Calculated properties

Calculations on [Ge(C2H3O2)2(OH)4]2- in aqueous media (octahedral, singlet, ligand bound by 2 carboxyl O; ligand, in any protonation state: acetate) with B3LYP-D4/C-PCM with 12 explicit outer waters yield a ⟨r(Ge–O_carboxyl)⟩ of 2.040 angstrom, a mean Ge–O(hydroxido) bond length of 1.871 angstrom, a total number of HBs donated to the outer solvating waters of 2 and a number of HOH···solute hydrogen bonds from the outer waters of 10.